With r2SCAN meta-GGA, we obtain for Au incorporated on the Pd sublattice (Au_Pd) (5-fold site) in tetragonal LaPd₂Al₄Si (P4/nmm) (1 in 8) a density of states within about 0.4 eV of the Fermi level of 0.323 states/eV per atom.
Calculations on trigonal Ni₉Ga₃B₂C (P3̄m1) with EV93 yield a density of states within about 0.4 eV of the Fermi level of 0.557 states/eV per atom.
Calculations on As incorporated on the N sublattice (As_N) (site 1 of 3) in monoclinic In₂Al₂N₃P (Pm) (1 in 12) with r²SCAN+SOC yield a density of states within about 0.4 eV of the Fermi level of 0.034 states/eV per atom.
With DFT (PBEsol), we obtain for tetragonal IrRh₆Zn (P4/mmm) a density of states within about 0.4 eV of the Fermi level of 1.055 states/eV per atom.
Calculations on La2Pt4GaAl3 (P-4m2) with DFT (PBEsol) yield a density of states within about 0.4 eV of the Fermi level of 0.698 states/eV per atom.
With HSE06 hybrid DFT, we obtain for hexagonal Mg₆YAg₄ (P6̄m2) a density of states within about 0.4 eV of the Fermi level of 0.368 states/eV per atom.
Calculations on Si incorporated on the Ge sublattice (Si_Ge) in trigonal Rh₃Ge₂ (P3̄m1) (1 in 12) with HSE06 hybrid DFT (remark: doubtful) yield a density of states within about 0.4 eV of the Fermi level of 0.241 states/eV per atom.
With HISS, we obtain for tetragonal WRhNi₂ (P4/mmm) a density of states within about 0.4 eV of the Fermi level of 0.727 states/eV per atom.